wz-Al₀.₆₇Sc₀.₃₃N:Zn,Hf with 8.33% Zn and 8.33% Hf as percentages of all cation sites (zero pressure, single Al₂₄Sc₁₆Hf₄Zn₄N₄₈ SQS realization, uniform (no nucleation or domain walls) switching through the layered hexagonal structure) was studied in r²SCAN+rVV10, where its volume per cation site (at the transition state) equals 22.93 Å³, its c/a ratio (at the transition state) equals 1.269 and its calculated band gap (at the transition state) equals 1.40 eV.

Within HISS + transition-state theory with a kT/h prefactor, a native O atom near the a-Al₂O₃/SnO(001) interface (3.8 Å into the amorphous Al2O3 from interface 2, total charge +1, reaction: O-H → H on another O, sought towards the channel's middle) (remark: one path at one site in one model; an end point may not be fully relaxed; the path dips below its end; not checked against measurements) is found to have a log10 of the zero-point-corrected reverse rate per second (at 125 °C) of -0.6 and a log10 of the zero-point-corrected reverse rate per second (at 400 °C) of 5.1.

Within r²SCAN ΔSCF, an O atom (neighbours Ga at 1.79 Å (which has 4 O), Ga at 1.86 Å (4 O), Ga at 2.02 Å (5 O)) in a-InGaZnO (In:Ga:Zn = 1:3:2) (quenched structure 6, no defects) (remark: not checked against measurements; a learned potential made the glass) is found to have a core-level O 1s binding-energy shift (relative to its element's mean in the defect-free film) of 0.34 eV.

the Al(C₂H₅)₂* fragmentation step giving Al(C₂H₅)* + C₂H₅* on a RuAl(110) slab with an Al/Ru mixed termination was studied in r²SCAN+rVV10//rev-vdW-DF2 (remark: the same calculation in rev-vdW-DF2 missed its lab check; the slab's lower magnetic state isn't used), where its activation barrier from the adsorbed reactant equals 0.02 eV.

Silver diffusion via vacancies in NiSi₂ (nickel disilicide) in #225 (from substitutional Ag on the Ni sublattice plus an Ni vacancy, the most stable pair having Ag on an Si site) was studied in RPBE on r²SCAN geometries (remark: not checked against measurements; an upper bound; activation energies built on it missed their lab check), where its migration barrier (in all three dimensions) equals 3.11 eV and its top of the highest hop in which the guest moves (above the lowest guest-vacancy pair) equals 2.98 eV.

a shorted metal-ferroelectric-metal structure of Pca2_1 Hf₀.₅Zr₀.₅O₂(001) with N-terminated TiN(111) as top and bottom electrodes (8-cation-plane film, ordered alloy, TiN (rock salt) strained in-plane to the film, abrupt interfaces, single domain, P referenced to cubic fluorite, top interface short of 1/2 O per outermost cation, P pointing away from the top interface) was studied in r²SCAN+rVV10 (remark: not checked against measurements), where its out-of-plane polarization in the film's middle as a share of the bulk's equals 133 %.

Within DFT (r2SCAN), a Zn atom (bonded to 4 O; 3.69 Å from the defect) at an O vacancy (charge +2; the missing O was bonded to 2 Ga and 2 Zn; nearest metals Ga at 2.1 Å, Zn at 2.2 Å, Ga at 2.4 Å, Ga at 3.5 Å and Zn at 3.5 Å) in amorphous gallium zinc oxide with an atomic Ga:Zn ratio of 2:1 (remark: such values missed their lab check; a learned potential made the glass; includes a lasting rearrangement of the glass) is found to have a quadrupole coupling C_Q of ⁶⁷Zn of 14.5 MHz and a field-gradient asymmetry η of 0.43.

Within DFT (r2SCAN), nickel diffusion via vacancies in Ti₂CN in #141 (atomically ordered alloy, impurity substituting for titanium and paired with a vacant titanium site) is found to have a Bader charge of Ni (at the transition state) of 0.59 e, a magnetic moment of Ni (at the transition state) of 0.73 μB, a relaxation volume (at the transition state) of 3.8 Å³, a shortest Ni-C distance (at the transition state) of 1.89 Å and a shortest Ni-N distance (at the transition state) of 2.10 Å.

Within transition-state theory on ωB97M-V//r²SCAN+rVV10, the ligand transfer F* + GaCl3 → Cl* + GaFCl2, which hands Cl to a top Al atom (originally bonded to 2 O and 2 F) on amorphous Al₂O₃ with 7.2 F/nm² (1.11 nm^2 surface supercell) (remark: r2SCAN+rVV10 missed its lab check on barriers; a higher saddle may lie on the way; a lower path may exist; one patch of a glass that a learned potential made; the products lie above the transition state; the surface is metastable, as it has a lower form) is found to have a log10 of the rate of crossing the barrier in s⁻¹ (from the gas at 1 Torr, per free site, 350 °C) of 3.5, a log10 of the rate constant of crossing the barrier in s⁻¹ (from the adsorbed state, 150 °C) of 0.2, a log10 of the rate constant of crossing the barrier in s⁻¹ (from the adsorbed state, 250 °C) of 2.6 and a log10 of the rate constant of crossing the barrier in s⁻¹ (from the adsorbed state, 350 °C) of 4.2.

An O atom (bonded to 3 Ga; 2.76 Å from the defect) at an O vacancy holding one H (charge +1; as H on metal; the missing O was bonded to 2 In and 2 Ga; nearest metals Ga at 1.8 Å, Ga at 2.6 Å, In at 2.7 Å, Ga at 3.5 Å and Ga at 3.5 Å) in amorphous indium gallium oxide with an atomic In:Ga ratio of 2:1 was studied in HSE06 on r²SCAN geometries (remark: such values missed their lab check; a learned potential made the glass; includes a lasting rearrangement of the glass), where its quadrupole coupling C_Q of ¹⁷O equals 5.00 MHz.

the splitting of surface-bound TaBr₅ into adsorbed TaBr₄ and one bromine adatom on the silicon-terminated (10-12) face of TaSi₂ precovered with 6.5 iodine atoms per square nanometer (cell cross-section 1.53 nm^2) was studied in harmonic transition-state theory on RPBE//rev-vdW-DF2 (remark: the surface itself rearranges; an adsorbed state may be short-lived; the layer rearranges into a higher form than its reference, and a lower one may exist; the search may have missed a lower arrangement of the layer; only an estimate, as no saddle converged; may be too fast, as any rise to the separated fragments isn't counted; the reactant is unbound in this method, so this means little), where its log10 of the forward rate constant in s⁻¹ (200 °C) equals -6.8, its log10 of the forward rate constant in s⁻¹ (300 °C) equals -3.4 and its log10 of the forward rate constant in s⁻¹ (400 °C) equals -1.0.

A C atom (in C3H9OSi; bonded to 3 H and Si; C-Si 1.88 Å) of reacted SiMe3(OH) (split into C3H9OSi (on Hf) and H (on O)) on clean monoclinic HfO₂(-111) slab (coverage 0.76 × 10¹⁴ cm⁻²) was studied in r²SCAN on r²SCAN+rVV10 geometries (remark: other products may be lower), where its Bader charge of C (ground state) equals -0.75 e, its Bader charge of C (with the core hole, counting its charge) equals -1.41 e and its adsorbate's gain of Bader electrons with the core hole (which overstates the charge transfer) equals 0.14.